Ge4S2SeTe in Pm, +1% equibiaxial strain in (001) | HSE06@PBE | calculated minimum direct energy gap 1.213 eV